DFT results

We ran r²SCAN on rhombohedral AlGa₃NSb₃ (space group R3m) (same cell size and shape as Ga₃AlNAs₃) and found that its mean distance to the nearest neighbour is 2.262 Å and its mean distance from the Sb site to its 4 nearest neighbours is 2.439 Å.
When Ca2TiO4 (space group P4122) (+1.5% uniaxial strain along [001], other dimensions held) is calculated with HSE06, the mean distance to the nearest neighbour is 2.040 Å, the shortest distance from Ca to its first shell of neighbours is 2.237 Å and the longest distance from Ca to its first shell of neighbours is 2.378 Å.
We ran r²SCAN+D3(BJ) on trigonal Se₄TaTe₂Ti₂ (space group P3m1) (same cell size and shape as TaMo₂Se₄Te₂) and found that its mean distance to the nearest neighbour is 2.620 Å and its mean distance from the Ti site to its 6 nearest neighbours is 2.542 Å.
When CaMgSb (space group I4/mmm) (-3% uniaxial strain along [001], other dimensions held) is calculated with r²SCAN, the mean distance to the nearest neighbour is 3.075 Å, the shortest distance from Sb to its first shell of neighbours is 3.044 Å and the longest distance from Sb to its first shell of neighbours is 3.202 Å.